First-principles data

At the HSE06 level, an Ar<sub>i</sub> center in cubic TiSrO<sub>3</sub> shows a distance from the Ar atom to its nearest neighbour, O (charge +2) of 2.41 Å.